Sr2PdPtH8 (C2/m, no. 12) | MACE-MPA-0 (machine-learned potential) | volume: 12.7 Å³ per atom
W2Cu (Fmmm, no. 69) | EAM (force field) (remark: doubtful: it relaxed to a cell whose proportions differ from the given one's by over 8%) | bulk modulus: 190 GPa